| compound | space group | system | theory | remark | result |
|---|---|---|---|---|---|
| HfZrO₄ | Pc, no. 7 | Y-Ga pair (Y_Zr–Ga_Hf), polar orthorhombic phase, Hf and Zr in alternate (001) planes, charge -1, spin 1/2, about C1 symmetry, nucleus: Zr with 7 O at 2.00 to 2.30 Å, 3.15 Å from the atom with the most spin | HSE06 | this charge is never the stable one | ⁹¹Zr quadrupole coupling constant C_Q 43.6 MHz; EFG asymmetry parameter η 0.53; local spin population from Voronoi analysis -0.004 electrons; s-orbital spin population in the atom's PAW sphere -0.001 electrons; atomic d spin population ρ_d (PAW sphere) -0.003 electrons |
| monoclinic ZrO2 | P21/c | Ge on Zr's site next to interstitial F, charge 0, spin 1/2, about C1 symmetry, nucleus: Zr with 8 O at 2.05 to 2.38 Å, 2.23 Å from the atom with the most spin | r2SCAN on HSE06 geometries | a lower, rearranged state exists | ⁹¹Zr quadrupole coupling constant C_Q 26.2 MHz; local spin population from Voronoi analysis -0.014 electrons |